DFT results

Task: estimate the r2SCAN result for GaRbH2 (Pnma) (300 K).
Answer: median group speed of heat-carrying modes in the direction of poorest heat conduction 1.2 km s⁻¹ and median τ_ph (heat carriers, lowest-κ direction) 9.7 ps

Task: estimate the r2SCAN result for HoNaS2 (R-3m) (600 K).
Answer: median speed of heat-carrying phonons along the highest-κ direction 1.7 km s⁻¹ and median lifetime of phonons carrying heat along the best-conducting direction 3.8 ps

Task: estimate the r2SCAN+U result for NiSiO3 (C2/c) (at 300 K).
Answer: median speed of heat-carrying phonons along the highest-κ direction 3.0 km s⁻¹ and median lifetime of phonons carrying heat along the best-conducting direction 3.8 ps

Q: What does r2SCAN+rVV10 give for BaAl2Te2Se2 (Cccm) (at 600 K)?
A: The median group speed of heat-carrying modes in the direction of poorest heat conduction is 1.3 km s⁻¹ and the median τ_ph (heat carriers, lowest-κ direction) is 6.0 ps.